r²SCAN+rVV10 predicts that AsCsCu [C2/m] has an elastic constant (C46) of 5.2 GPa.
r²SCAN+rVV10 predicts that C₂₂H₂₄Cd₂N₁₀O₁₂S₂ [P1̄] has an elastic constant (C11) of 26.5 GPa, an elastic constant (C12) of 14.8 GPa, an elastic constant (C13) of 10.9 GPa, an elastic constant (C22) of 27.1 GPa, an elastic constant (C23) of 10.8 GPa and an elastic constant (C33) of 14.5 GPa.
r²SCAN+U gives Ca2CoSbO6 [P21/m] an elastic constant (C44) of 102 GPa, an elastic constant (C55) of 70.2 GPa, an elastic constant (C66) of 85.4 GPa, an elastic constant (C15) of 0.7 GPa, an elastic constant (C25) of -4.7 GPa and an elastic constant (C35) of -0.5 GPa.
r2SCAN gives Al₅Ge [Cmmm] an elastic constant (C44) of 25.5 GPa, an elastic constant (C55) of 29.2 GPa and an elastic constant (C66) of 28.4 GPa.
r2SCAN gives TaFe4Ga [F-43m] an elastic constant (C11) of 257 GPa, an elastic constant (C12) of 110 GPa and an elastic constant (C44) of 108 GPa.
r²SCAN+rVV10 predicts that C₆H₈FeN₈O₂S₂ [C2/c] has an elastic constant (C46) of -3.0 GPa.
r²SCAN+rVV10 gives NiPd₃Se₈ [C2/m] an elastic constant (C44) of 48.6 GPa, an elastic constant (C55) of 18.8 GPa, an elastic constant (C66) of 18.4 GPa, an elastic constant (C15) of -0.2 GPa, an elastic constant (C25) of -12.8 GPa and an elastic constant (C35) of 12.4 GPa.
r²SCAN+rVV10 gives BaBi₁₂Rh₄ [Im3̄] an elastic constant (C11) of 152 GPa, an elastic constant (C12) of 44.4 GPa and an elastic constant (C44) of 28.5 GPa.